{"compound": "OH-terminated anatase TiO2(001) (4.7 terminal OH nm⁻²)", "system": "surface Ti atom (bonded to 4 O, and to 2 N of the adsorbate; 1.4 Å below the adsorbate-free surface's top heavy atom) beside the adsorbed product of the step OH* + N2H4 → NHNH2* + H2O, coverage 0.78 per nm²", "method": "r2SCAN ΔSCF on r2SCAN+rVV10 geometries", "remark": "the real surface's full reconstruction is left out; the product may have lower forms; less sure for a transition metal in a compound", "core-level Ti 2p3/2 binding-energy shift (relative to the substrate's own line) [eV]": -0.69, "initial-state part of the Ti 2p3/2 shift (relative to the substrate's own line) [eV]": -0.83, "final-state (screening) part of the Ti 2p3/2 shift (relative to the substrate's own line) [eV]": 0.14}